DFT results

[DFT-r2SCAN] tetragonal ZnCo (#123): crystal density = 8.55 g/cc, cohesion energy = 3.09 eV per atom, electronic DOS g(E_F) = 0.35 per eV per atom